Q: What does r2SCAN+rVV10 give for Ni3Se2(11-20) on a ZnGeAs2(101) substrate (remark: this method failed a lab check: work of separation)?
A: The separation work is 2.06 J m⁻².

Task: estimate the r2SCAN+rVV10 result for CoSi(100) on a BaBr2(100) substrate (remark: this method failed a lab check: work of separation).
Answer: separation work 0.602 J m⁻²

Q: What does r2SCAN+rVV10 give for MgAs4(100) on a CuGaSe2(110) substrate?
A: The separation work is 0.608 J m⁻², the shortest nearest-neighbour distance across the interface is 2.33 Å and the interfacial dipole energy is -0.256 eV.

Q: What does r2SCAN+rVV10 give for ferroelectric orthorhombic ZrO2(100) on a Gd3NbO7(010) substrate?
A: The separation work is 1.67 J m⁻², the shortest nearest-neighbour distance across the interface is 1.95 Å and the interfacial dipole energy is 0.127 eV.

Q: What does r2SCAN+rVV10 give for Tm2O3(110) on an InP(110) substrate?
A: The separation work is 0.751 J m⁻², the shortest nearest-neighbour distance across the interface is 2.18 Å and the interfacial dipole energy is -1.62 eV.

Q: What does r2SCAN+rVV10 give for Ge2Sb2Te5(0001) on an InP(111)A substrate, lattice match 2?
A: The separation work is 0.404 J m⁻², the shortest nearest-neighbour distance across the interface is 3.17 Å and the interfacial dipole energy is -0.387 eV.

Task: estimate the r2SCAN+rVV10 result for a film of Cu(001) on K-ended KMgF3(001) (cubic perovskite type) (remark: this method failed a lab check: a work of adhesion's change between two substrates).
Answer: ideal work of separation (W_sep) 0.310 J m⁻², work of adhesion (capped at twice the metal surface energy) 0.308 J m⁻² and wetting angle 148 deg

Q: What does r2SCAN+rVV10 give for Th(100) on a BaAg2(011) substrate?
A: The separation work is 1.31 J m⁻², the shortest nearest-neighbour distance across the interface is 2.96 Å and the contact potential difference is 1.37 eV.

Q: What does r2SCAN+rVV10 give for Zr(0001) on a LaYO3(110) substrate, lattice match 4 (remark: this method failed a lab check: work of separation)?
A: The separation work is 1.86 J m⁻².

Q: What does r2SCAN+rVV10 give for hexagonal BN(0001) on a PbS(100) substrate?
A: The separation work is 0.371 J m⁻², the shortest nearest-neighbour distance across the interface is 3.45 Å and the interfacial dipole energy is -0.249 eV.

Q: What does r2SCAN+rVV10 give for LaCu2(10-11) on a WSi2(101) substrate?
A: The separation work is 2.82 J m⁻², the shortest nearest-neighbour distance across the interface is 2.23 Å and the contact potential difference is -2.01 eV.

Task: estimate the r2SCAN+rVV10 result for Fm-3m InTe(100) on Fm-3m TiN(100).
Answer: separation work 0.865 J m⁻², shortest nearest-neighbour distance across the interface 2.90 Å and contact potential difference 1.49 eV

Task: estimate the r2SCAN+rVV10 result for Fm-3m Pd(100) on I4/mmm La2O2Te(101) (remark: this method failed a lab check: work of separation).
Answer: separation work 1.45 J m⁻²

Task: estimate the r2SCAN+rVV10 result for Fm-3m Ir(100) on P63/mcm Nb5N6(10-10), fit 3.
Answer: separation work 5.21 J m⁻², shortest nearest-neighbour distance across the interface 2.12 Å and contact potential difference 2.19 eV

Q: What does r2SCAN+rVV10 give for Ag(100) on a MgB4(101) substrate, lattice match 2 (remark: this method failed a lab check: work of separation)?
A: The separation work is 1.83 J m⁻².

Q: What does r2SCAN+rVV10 give for CuPN2(101) on a SiC(110) [F-43m] substrate?
A: The separation work is 2.86 J m⁻², the shortest nearest-neighbour distance across the interface is 1.73 Å and the interfacial dipole energy is -0.510 eV.

Task: estimate the r2SCAN+rVV10 result for R-3m Y2C(0001) on P42/nmc ZrO2(101) (remark: this method failed a lab check: work of separation).
Answer: separation work 2.13 J m⁻²

Task: estimate the r2SCAN+rVV10 result for P4/mmm MnPt(001) on Fm-3m Au(100).
Answer: separation work 3.84 J m⁻², shortest nearest-neighbour distance across the interface 2.77 Å and contact potential difference -0.900 eV

Q: What does r2SCAN+rVV10 give for Pt(110) on a CaGa4O7(110) substrate (remark: this method failed a lab check: work of separation)?
A: The separation work is 1.89 J m⁻².

Task: estimate the r2SCAN+rVV10 result for BeTe(110) on a PrScO3(100) substrate.
Answer: separation work 1.74 J m⁻², shortest nearest-neighbour distance across the interface 1.54 Å and interfacial dipole energy 1.39 eV

Q: What does r2SCAN+rVV10 give for LaTe(100) on a Cu2ZnGeS4(001) substrate (remark: this method failed a lab check: work of separation)?
A: The separation work is 1.50 J m⁻².

Q: What does r2SCAN+rVV10 give for TlInS2(0001) on a Si(100) substrate, lattice match 2?
A: The separation work is 0.714 J m⁻², the shortest nearest-neighbour distance across the interface is 2.66 Å and the interfacial dipole energy is -1.28 eV.

Task: estimate the r2SCAN+rVV10 result for NaErS2(0001) on a Ta3N5(001) substrate.
Answer: separation work 1.01 J m⁻², shortest nearest-neighbour distance across the interface 2.26 Å and interfacial dipole energy -2.48 eV

Q: What does r2SCAN+rVV10 give for AgInO2(11-20) on a HfS2(0001) substrate?
A: The separation work is 0.442 J m⁻², the shortest nearest-neighbour distance across the interface is 2.82 Å and the interfacial dipole energy is -0.186 eV.